DFT results

| compound | symmetry | method | computed E_g [eV] |
|---|---|---|---|
| MoS8Ti2Zr | #10 | HSE12 | 0.00 |